Simulation summary

With the Boltzmann equation for a metal (r2SCAN, scaled by Ziman's formula, with PBEsol's spin-orbit correction), we obtain for HfVP in Pnma (spin-orbit: if heavy) a r2SCAN Ziman electron-phonon resistivity at 77 K, SOC-corrected where applicable of 4.56 μΩ cm.
With the Boltzmann equation for a metal (r2SCAN, scaled by Ziman's formula, with PBEsol's spin-orbit correction), we obtain for Hf2BeB3 in Fmmm a r2SCAN Ziman electron-phonon resistivity at 77 K, SOC-corrected where applicable of 1.06 μΩ cm.
With the Boltzmann equation for a metal (r2SCAN, scaled by Ziman's formula, with PBEsol's spin-orbit correction), we obtain for Hf4N in Pm-3m a r2SCAN Ziman electron-phonon resistivity at 77 K, SOC-corrected where applicable of 6.34 μΩ cm.
Calculations on YSn2 in Cmcm (spin-orbit: if heavy) with the Boltzmann equation for a metal (r2SCAN, scaled by Ziman's formula, with PBEsol's spin-orbit correction) yield a r2SCAN Ziman electron-phonon resistivity at 77 K, SOC-corrected where applicable of 4.38 μΩ cm.
With the Boltzmann equation for a metal (r2SCAN, scaled by Ziman's formula, with PBEsol's spin-orbit correction), we obtain for Sc2AsTe in R-3m a r2SCAN Ziman electron-phonon resistivity at 77 K, SOC-corrected where applicable of 3.23 μΩ cm.
Calculations on TiW2C3 in P6_3/mmc (spin-orbit: if heavy) with the Boltzmann equation for a metal (r2SCAN, scaled by Ziman's formula, with PBEsol's spin-orbit correction) yield a r2SCAN Ziman electron-phonon resistivity at 77 K, SOC-corrected where applicable of 2.16 μΩ cm.
With the Boltzmann equation for a metal (r2SCAN, scaled by Ziman's formula, with PBEsol's spin-orbit correction), we obtain for Hf3BeBN2 in R3m (spin-orbit: if heavy) a r2SCAN Ziman electron-phonon resistivity at 77 K, SOC-corrected where applicable of 1.28 μΩ cm.